Computed values

MgZr (P4/nmm), (101) surface, 8.7 Å film by DFT-r2SCAN -> vacuum work function 3.54 eV
CsCl-type neptunium monoarsenide, (110) surface, 9.7 Å film by DFT-PBEsol -> vacuum work function 3.80 eV